Computed values

compound  case  functional  remark  result
a-GaZnO (Ga:Zn = 1:1)  O atom (bonded to 1 Ga and 2 Zn; 3.30 Å from the defect) at an O vacancy (charge 0; the missing O was bonded to 2 Ga and 1 Zn; nearest metals Zn at 1.6 Å, Ga at 1.6 Å, Ga at 2.7 Å, Zn at 3.7 Å and Ga at 3.7 Å)  r²SCAN  such values missed their lab check; a learned potential made the glass  C_Q(¹⁷O) 2.79 MHz; asymmetry parameter of the nuclear quadrupole interaction 0.84
Gd- and Ta-codoped o-ZrO2 (Pca2₁), Gd at 3.12% and Ta at 3.12% of the cation sublattice  zero stress, one Zr30GdTaO64 special quasirandom structure (SQS)  r2SCAN+rVV10  -  mean Born charge of gadolinium 4.09 e; mean Born charge of zirconium 5.38 e; mean Born charge of tantalum 6.31 e; mean Born charge of oxygen -2.68 e
dried amorphous SiO2, with strained, exposed Si and 1.4 free OH per nm²  O atom (bonded to C, and to Si of the surface) of intact adsorbed CF3COOH, coverage 0.69 per nm²  r2SCAN+rVV10  one small patch, and a learned potential made the glass; the surface is metastable, as it has a lower form; at best metastable, as a reacted form is lower  bond distance R(O–C) 1.24 Å; adsorbate–surface O–Si bond length 1.88 Å; height z (z = 0 at the top heavy atom of the adsorbate-free surface) 0.1 Å
interstitial Ag in amorphous W4N  relaxed from the largest voids, site-averaged  r²SCAN  a learned potential made the glass  net Bader charge on Ag in the relaxed resting position -0.56 e; volume of the Bader basin of Ag at its resting site 16.0 Å³; atomic magnetic moment of Ag at a local energy minimum 0.0 Bohr magnetons; nearest-neighbour distance from Ag at its equilibrium position 2.48 Å
gas-phase dissociation SiMe2(NHSiMe3) → SiMe2 + NHSiMe3  -  B2GP-PLYP-D3(BJ)//ωB97X-D3(BJ)  not checked against measurements  bond dissociation energy D_0 3.81 eV
the gas-phase dissociative ionization e⁻ + TeH(SiMe3) → TeH⁺ + SiMe3 + 2 e⁻  -  PBE0-D3(BJ)//ωB97X-D3(BJ)  not checked against measurements  E_th (thermochemical, 0 K) 11.95 eV
adsorbed SiCl3 on Si-terminated TaSi2(10-12)  -  rev-vdW-DF2  -  total net Bader charge summed over the adsorbate atoms -0.48 e; ΔΦ (after minus before adsorption) at one adsorbate per 1.53 nm² 0.57 eV; highest adsorbate normal-mode frequency (harmonic approximation) 479 cm⁻¹
layer of NO adsorbed on the silicon-terminated (210) face of TiSi (indexed with b < c < a)  supercell area of 0.97 nm²  optB88-vdW//rev-vdW-DF2  not checked against measurements; the surface itself rearranges; at best metastable in rev-vdW-DF2  E_ads per adsorbate at 12.3 nm⁻² (average, negative = bound) -2.21 eV
a 4-layer stack of MoS2 in AbA CaC BcB CbC stacking  sites lettered from the bottom, anions in capitals  DFT-LDA  not checked against measurements  valence band maximum with respect to the top-surface vacuum level -5.373 eV; CBM energy referenced to the top-surface vacuum level -4.555 eV
aqueous Si(NH2)3-NHCH3 + HF2⁻ reaction (Si–N cleavage, SiCN cluster model)  3 additional explicit water molecules, 1 M etchant, associative mechanism  ωB97M-V/SMD//B3LYP-D4  this method missed its lab check; ωB97M-V's Si-N barriers are far below those from measured etch rates  gas-phase electronic component of the free-energy barrier at 25 °C -9.8 kJ mol⁻¹; ΔΔG‡_solv (continuum model, 25 °C) -42.9 kJ mol⁻¹; zero-point correction to the Gibbs free energy barrier at 25 °C 25.1 kJ mol⁻¹; thermal enthalpy contribution to the Gibbs free energy of activation at 25 °C -4.2 kJ mol⁻¹; entropic component of the activation free energy (−TΔS, 25 °C) 61.0 kJ mol⁻¹
Cl abstraction from adsorbed SiCl3OC(CH3)(CHC(CH3)(O)), giving SiCl2OC(CH3)(CHC(CH3)(O))* + Cl*, on Ni/Si-terminated NiSi(111)  -  harmonic transition-state theory on optB88-vdW//rev-vdW-DF2  the same calculation in rev-vdW-DF2 missed its lab check on barriers; a lower, chelated state may have been missed; the saddle is mainly another motion than the bond's breaking  log10 of the forward rate constant in s⁻¹ at 200 °C 1.3; log10 of the forward rate constant in s⁻¹ at 300 °C 3.2; log10 of the forward rate constant in s⁻¹ at 400 °C 4.5
Sc(MeCp)3 adsorbed on hydroxylated α-Al2O3(0001), with 15.3 bridging OH per nm²  undissociated, 0.73 molecules/nm²  rev-vdW-DF2//r2SCAN+rVV10  not checked against measurements; partly dissociated, with a bond stretched by over 18%  adsorption energy E_ads (negative = exothermic) -0.82 eV